rVV10 gives full-Heusler MnCo₂Al a density of states within about 0.4 eV of the Fermi energy of 0.649 states/eV per atom, a near-EF spin polarization of 74.51 % and a highest spin moment of any atom of 2.513 μ_B.